Simulation summary

PBEsol run on Ti₃GeO₈ [Cmmm], neutral V_Ti center (site 2 of 2), supercell size: 24 atoms (remark: doubtful: the moment doesn't fit the electron count, so bands are partly filled on this k-mesh) finished: net μ_spin per cell = 3.531 μB, highest spin magnetic moment among all atomic sites = 0.683 μB
PBEsol run on Zn₇S₄Se₃ [R3m], P_S center (site 1 of 4), 25% P doping (remark: doubtful) finished: net μ_spin per cell = 0.088 μB, highest spin magnetic moment among all atomic sites = 0.043 μB
r²SCAN+rVV10 run on MgCd₄Se₂Te₃ [Cm], neutral V_Cd center (next to 4 Te), supercell size: 30 atoms (remark: doubtful: the moment doesn't fit the electron count, so bands are partly filled on this k-mesh) finished: net μ_spin per cell = 0.749 μB, highest spin magnetic moment among all atomic sites = 0.121 μB
WC run on Cd₄Zn₄S₅Te₃ [P3m1], neutral V_Te center (next to 4 Zn), supercell size: 48 atoms finished: net μ_spin per cell = 0.000 μB, highest spin magnetic moment among all atomic sites = 0.000 μB
optPBE-vdW run on CdI2-type SiS₂, vanadium-for-Si substitution, 1/9 substitution finished: net μ_spin per cell = 0.998 μB, highest spin magnetic moment among all atomic sites = 0.980 μB
MS0 run on Mn2CoAl [F-43m], Ge substituting for Co, 1 in 8 (remark: doubtful: the moment doesn't fit the electron count, so bands are partly filled on this k-mesh) finished: net μ_spin per cell = 68.47 μB, highest spin magnetic moment among all atomic sites = 3.759 μB
PBEsol run on Rb₂MnSe₂ [Ibam], neutral V_Rb center, supercell size: 30 atoms (remark: not the ground state) finished: net μ_spin per cell = 29 μB, highest spin magnetic moment among all atomic sites = 4.192 μB
PBEsol run on inverse Heusler Fe₂CoGe, Zr_Co center, 1/8 substitution (remark: doubtful) finished: net μ_spin per cell = 39.67 μB